First-principles data

| Crystal | Case | Theory | Remark | Result |
|---|---|---|---|---|
| amorphous oxide of In and Ga in the atomic ratio 1:2 | Ga atom (bonded to 5 O at 1.88 to 2.02 Å) (the higher in coupling of 2 such), defect-free, quenched sample 5 | r2SCAN meta-GGA | such values missed their lab check; a learned potential made the glass | ⁷¹Ga quadrupole coupling constant (C_Q) 15.7 MHz; electric field gradient asymmetry parameter 0.45 |
| amorphous In-Ga-Zn-O (In:Ga:Zn = 1:4:1) | Ga atom (bonded to 4 O; 3.48 Å from the defect) at an O vacancy holding one H (charge +1; as H on metal; the missing O was bonded to 3 Ga; nearest metals Ga at 1.7 Å, Ga at 1.9 Å, Ga at 2.4 Å, Ga at 3.6 Å and Ga at 3.8 Å) | r2SCAN meta-GGA | such values missed their lab check; a learned potential made the glass | ⁷¹Ga quadrupole coupling constant (C_Q) -16.5 MHz; electric field gradient asymmetry parameter 0.35 |
| amorphous oxide of Ga and Zn in the atomic ratio 5:1 | Ga atom (bonded to 4 O at 1.82 to 1.89 Å), defect-free, quenched sample 4 | r2SCAN meta-GGA | such values missed their lab check; a learned potential made the glass | ⁷¹Ga quadrupole coupling constant (C_Q) -14.7 MHz; electric field gradient asymmetry parameter 0.75 |
| amorphous In-Ga-Zn-O (In:Ga:Zn = 1:1:4) | Ga atom (bonded to 4 O; 3.30 Å from the defect) at an O vacancy with one H 3.4 Å away (charge -1; as H on metal; the missing O was bonded to 1 Ga and 2 Zn; the metals nearest to the vacant site are Zn at 1.6 Å, Zn at 1.7 Å, Zn at 2.1 Å, Zn at 2.2 Å and Zn at 3.3 Å) | LAK on r2SCAN geometries | such values missed their lab check; a learned potential made the glass; it may ionize in a larger cell; metals trap two of the electrons, and in HSE06 such forms are almost never as stable as charge +1; includes a lasting rearrangement of the glass | ⁷¹Ga quadrupole coupling constant (C_Q) -7.5 MHz |
| amorphous Ga2O3 | Ga atom (bonded to 5 O at 1.86 to 2.09 Å), defect-free, quenched sample 6 | HSE06 on r2SCAN geometries | such values missed their lab check; a learned potential made the glass | ⁷¹Ga quadrupole coupling constant (C_Q) -25.9 MHz |
| amorphous In-Ga-Zn-O (In:Ga:Zn = 3:2:1) | Ga atom (bonded to 4 O; 3.04 Å from the defect) at an O vacancy holding one H (charge +1; as H on metal; the missing O was bonded to 1 In and 2 Ga; nearest metals Ga at 1.7 Å, Ga at 2.1 Å, In at 2.5 Å, Ga at 3.0 Å and Zn at 3.6 Å) | LAK on r2SCAN geometries | such values missed their lab check; a learned potential made the glass | ⁷¹Ga quadrupole coupling constant (C_Q) 9.7 MHz |
| amorphous oxide of Ga and Zn in the atomic ratio 1:1 | Ga atom (bonded to 4 O; 3.86 Å from the defect) at an O vacancy holding one H (charge -1; as H on metal; the missing O was bonded to 1 Ga and 3 Zn; nearest metals Zn at 1.7 Å, Ga at 1.7 Å, Zn at 1.8 Å, Zn at 2.1 Å and Zn at 3.7 Å) | r2SCAN meta-GGA | such values missed their lab check; a learned potential made the glass; it may ionize in a larger cell; metals trap two of the electrons | ⁷¹Ga quadrupole coupling constant (C_Q) -18.6 MHz; electric field gradient asymmetry parameter 0.88 |
| amorphous oxide of In and Ga in the atomic ratio 1:5 | Ga atom (bonded to 4 O; 2.72 Å from the defect) at interstitial H (charge -1; as H on metal; nearest metals Ga at 1.5 Å, Ga at 2.7 Å, Ga at 2.8 Å, Ga at 2.9 Å and Ga at 3.1 Å) | HSE06 on r2SCAN geometries | such values missed their lab check; a learned potential made the glass; usually not the lowest form at this charge; the sign means little, as η is near 1 | ⁷¹Ga quadrupole coupling constant (C_Q) -17.7 MHz |
| amorphous In-Ga-Zn oxide (In:Ga:Zn = 1:3:2) | Ga atom (bonded to 5 O; to 4 O without the defect; 3.33 Å from the defect) at an O vacancy (charge 0; the missing O was bonded to 1 In and 2 Ga; nearest metals Ga at 1.8 Å, In at 1.8 Å, Ga at 2.8 Å, Ga at 3.3 Å and Zn at 3.3 Å) | LAK on r2SCAN geometries | such values missed their lab check; a learned potential made the glass | ⁷¹Ga quadrupole coupling constant (C_Q) -12.2 MHz |
| amorphous In-Ga-Zn-O (In:Ga:Zn = 1:3:6) | Ga atom (neighbours O at 1.83, 1.85 and 1.92 Å; H at 1.58 Å; nearest metal Ga at 2.94 Å; 1.58 Å from the defect) at an O vacancy holding one H (charge -1; as H on metal; the missing O was bonded to 1 Ga and 3 Zn; nearest metals Ga at 1.8 Å, Zn at 2.0 Å, Zn at 2.0 Å, Zn at 2.6 Å and In at 3.3 Å) | r2SCAN meta-GGA | such values missed their lab check; a learned potential made the glass; it may ionize in a larger cell; metals trap two of the electrons, and in HSE06 such forms are almost never as stable as charge +1 | ⁷¹Ga quadrupole coupling constant (C_Q) 10.7 MHz; electric field gradient asymmetry parameter 0.72 |
| amorphous oxide of Ga and Zn in the atomic ratio 2:1 | Ga atom (bonded to 4 O at 1.83 to 1.87 Å) (the higher in coupling of 2 such), defect-free, quenched sample 5 | r2SCAN meta-GGA | such values missed their lab check; a learned potential made the glass | ⁷¹Ga quadrupole coupling constant (C_Q) 14.1 MHz; electric field gradient asymmetry parameter 0.47 |
| amorphous In-Ga-Zn-O (In:Ga:Zn = 1:2:1) | Ga atom (bonded to 4 O; 3.33 Å from the defect) at an O vacancy holding one H (charge +1; as H on metal; the missing O was bonded to 1 In and 2 Ga; nearest metals Ga at 1.8 Å, Ga at 2.2 Å, In at 3.3 Å, In at 3.4 Å and Ga at 3.5 Å) | r2SCAN meta-GGA | such values missed their lab check; a learned potential made the glass | ⁷¹Ga quadrupole coupling constant (C_Q) 20.5 MHz; electric field gradient asymmetry parameter 0.59 |
| amorphous oxide of Ga and Zn in the atomic ratio 1:2 | Ga atom (bonded to 4 O; 3.13 Å from the defect) at interstitial H (charge -1; as H on metal; nearest metals Zn at 1.7 Å, Zn at 1.7 Å, Zn at 2.6 Å, Ga at 2.7 Å and Zn at 2.7 Å) | r2SCAN meta-GGA | such values missed their lab check; a learned potential made the glass; usually not the lowest form at this charge | ⁷¹Ga quadrupole coupling constant (C_Q) 25.1 MHz; electric field gradient asymmetry parameter 0.64 |
| amorphous In-Ga-Zn-O (In:Ga:Zn = 3:1:1) | Ga atom (bonded to 4 O at 1.85 to 1.86 Å), defect-free, quenched sample 7 | r2SCAN meta-GGA | such values missed their lab check; a learned potential made the glass | ⁷¹Ga quadrupole coupling constant (C_Q) -13.7 MHz; electric field gradient asymmetry parameter 0.77 |
| amorphous In-Ga oxide (In:Ga = 2:1) | Ga atom (bonded to 4 O; 3.67 Å from the defect) at interstitial H (charge -1; as H on metal; nearest metals In at 1.7 Å, In at 2.7 Å, In at 2.9 Å, In at 3.3 Å and In at 3.4 Å) | r2SCAN meta-GGA | such values missed their lab check; a learned potential made the glass; usually not the lowest form at this charge; includes a lasting rearrangement of the glass | ⁷¹Ga quadrupole coupling constant (C_Q) 15.6 MHz; electric field gradient asymmetry parameter 0.37 |
| amorphous In-Ga oxide (In:Ga = 3:1) | Ga atom (neighbours O at 1.86, 1.88, 1.90, 2.00 and 2.15 Å; nearest metal Ga at 2.96 Å; 2.19 Å from the defect) at an O vacancy (charge +2; the missing O was bonded to 3 In and 1 Ga; nearest metals In at 2.0 Å, In at 2.0 Å, Ga at 2.2 Å, In at 2.6 Å and Ga at 3.7 Å) | r2SCAN meta-GGA | such values missed their lab check; a learned potential made the glass; the sign means little, as η is near 1 | ⁷¹Ga quadrupole coupling constant (C_Q) 13.2 MHz; electric field gradient asymmetry parameter 0.97 |